Calculated properties

amorphous InGaZnO4 of low density (5.53 g/cm³), Ga atom (with a share of the trapped electrons; neighbours O at 1.84, 1.90 and 1.93 Å; nearest metal Zn at 2.34 Å; 1.7 Å from the defect) at an O vacancy (charge 0; the missing O was bonded to 2 Ga and 3 Zn; nearest metals Zn at 1.7 Å, Ga at 1.7 Å, Ga at 2.3 Å, Zn at 2.4 Å and Zn at 2.5 Å)
functional: r²SCAN
remark: such values missed their lab check; a learned potential made the glass
quadrupole coupling C_Q of ⁷¹Ga: -10.3 MHz
field-gradient asymmetry η: 0.69

non-crystalline In-Ga oxide of metal composition In:Ga = 2:1, Ga atom (neighbours O at 1.81, 1.83, 1.85 and 1.88 Å; nearest metal In at 3.20 Å; 3.94 Å from the defect) at an O vacancy (charge +2; the missing O was bonded to 3 In and 1 Ga; nearest metals Ga at 2.1 Å, In at 2.4 Å, In at 2.6 Å, Ga at 3.2 Å and In at 3.3 Å)
functional: r²SCAN
remark: such values missed their lab check; a learned potential made the glass
quadrupole coupling C_Q of ⁷¹Ga: -11.1 MHz
field-gradient asymmetry η: 0.50

amorphous In-Ga oxide (In:Ga = 1:1), Ga atom (bonded to 4 O; 3.64 Å from the defect) at an O vacancy (charge +2; the missing O was bonded to 2 In and 1 Ga; nearest metals In at 2.1 Å, In at 2.4 Å, Ga at 2.6 Å, Ga at 3.6 Å and In at 3.7 Å)
functional: HSE06 on r2SCAN geometries
remark: such values missed their lab check; a learned potential made the glass; includes a lasting rearrangement of the glass
quadrupole coupling C_Q of ⁷¹Ga: -8.2 MHz

non-crystalline Ga-Zn oxide of metal composition Ga:Zn = 1:2, Ga atom (bonded to 4 O; 3.69 Å from the defect) at interstitial H (charge +1; as a hydroxyl; nearest metals Ga at 2.4 Å, Zn at 2.5 Å, Zn at 2.6 Å, Ga at 2.8 Å and Zn at 3.1 Å)
functional: LAK on r2SCAN geometries
remark: such values missed their lab check; a learned potential made the glass
quadrupole coupling C_Q of ⁷¹Ga: 17.8 MHz

amorphous Ga2O3, Ga atom (bonded to 4 O; 3.67 Å from the defect) at an O vacancy holding one H (charge +1; as H on metal; the missing O was bonded to 4 Ga; nearest metals Ga at 1.8 Å, Ga at 2.1 Å, Ga at 2.2 Å, Ga at 2.3 Å and Ga at 3.4 Å)
functional: HSE06 on r2SCAN geometries
remark: such values missed their lab check; a learned potential made the glass
quadrupole coupling C_Q of ⁷¹Ga: 16.7 MHz

amorphous InGaZnO_x (In/Ga/Zn molar ratio 1/3/2), Ga atom (bonded to 5 O at 1.83 to 2.00 Å), sample 3, generated by quenching, no defect introduced
functional: HSE06 on r2SCAN geometries
remark: such values missed their lab check; a learned potential made the glass
quadrupole coupling C_Q of ⁷¹Ga: -11.9 MHz

amorphous InGaZnO_x (In/Ga/Zn molar ratio 1/4/1), Ga atom (bonded to 4 O; to 5 O without the defect; 3.50 Å from the defect) at interstitial H (charge -1; as H on metal; nearest metals Zn at 1.6 Å, Ga at 1.8 Å, Ga at 2.7 Å, Ga at 3.4 Å and Ga at 3.4 Å)
functional: r²SCAN
remark: such values missed their lab check; a learned potential made the glass; usually not the lowest form at this charge
quadrupole coupling C_Q of ⁷¹Ga: -14.9 MHz
field-gradient asymmetry η: 0.52

amorphous In-Ga oxide (In:Ga = 1:2), Ga atom (bonded to 5 O; to 6 O without the defect; 3.03 Å from the defect) at interstitial H (charge -1; as a hydroxyl; nearest metals Ga at 2.4 Å, In at 2.5 Å, In at 2.8 Å, Ga at 2.9 Å and Ga at 3.0 Å)
functional: HSE06 on r2SCAN geometries
remark: such values missed their lab check; a learned potential made the glass; it may ionize in a larger cell; metals trap two of the electrons, and in HSE06 such forms are almost never as stable as charge +1
quadrupole coupling C_Q of ⁷¹Ga: 18.3 MHz

amorphous In-Ga-Zn oxide (In:Ga:Zn = 3:2:1), Ga atom (bonded to 4 O; 3.86 Å from the defect) at an O vacancy (charge +2; the missing O was bonded to 2 In and 1 Ga; nearest metals In at 2.0 Å, In at 2.4 Å, Ga at 2.6 Å, Ga at 3.0 Å and Ga at 3.4 Å)
functional: HSE06 on r2SCAN geometries
remark: such values missed their lab check; a learned potential made the glass; the sign means little, as η is near 1
quadrupole coupling C_Q of ⁷¹Ga: -30.3 MHz

non-crystalline Ga-Zn oxide of metal composition Ga:Zn = 5:1, Ga atom (bonded to 5 O; 3.11 Å from the defect) at interstitial H (charge -1; as a hydroxyl; nearest metals Ga at 2.3 Å, Zn at 2.8 Å, Ga at 3.0 Å, Ga at 3.1 Å and Ga at 3.1 Å)
functional: HSE06 on r2SCAN geometries
remark: such values missed their lab check; a learned potential made the glass; metals trap two of the electrons, and in HSE06 such forms are almost never as stable as charge +1; the sign means little, as η is near 1
quadrupole coupling C_Q of ⁷¹Ga: 14.0 MHz

amorphous InGaZnO_x (In/Ga/Zn molar ratio 3/1/2), Ga atom (bonded to 5 O; 3.03 Å from the defect) at an O vacancy (charge 0; the missing O was bonded to 2 In, 1 Ga and 1 Zn; nearest metals Ga at 1.5 Å, In at 1.9 Å, Zn at 2.0 Å, In at 2.6 Å and Ga at 3.0 Å)
functional: r²SCAN
remark: such values missed their lab check; a learned potential made the glass
quadrupole coupling C_Q of ⁷¹Ga: 11.3 MHz
field-gradient asymmetry η: 0.58

non-crystalline In-Ga oxide of metal composition In:Ga = 3:1, Ga atom (bonded to 4 O at 1.82 to 1.89 Å), sample 2, generated by quenching, no defect introduced
functional: HSE06 on r2SCAN geometries
remark: such values missed their lab check; a learned potential made the glass
quadrupole coupling C_Q of ⁷¹Ga: 15.9 MHz